Formula  Symmetry  Case  Functional  Result
scandium sesquisulfide  C2/m  point defect Mn_Sc, site 2a at 0 0 0  r2SCAN with HSE06 band edges  ε(1+/0) − E_v 0.27 eV; E_c − ε(1+/0) 1.65 eV; ε(0/1−) − E_v 1.35 eV; E_c − ε(0/1−) 0.56 eV
bismuth(III) selenite  P2_1/c  hole self-trapping  DFT-r2SCAN  trapping energy E_trap 0.66 eV; level energy relative to the VBM (E − E_VBM) 1.85 eV; distortion energy E_dist 1.19 eV; migration barrier 0.34 eV
(001)-oriented CuBe2GaSe4 surface  I-42m  half a layer of Be termination above 2 Se  DFT-r2SCAN  outward relaxation of surface Be atoms relative to the slab center -1.22 angstrom
(010)-oriented Sc2CrIrO8 surface  Cmmm  2 O termination above Sc2CrIrO4  DFT-r2SCAN  electron work function 6.51 eV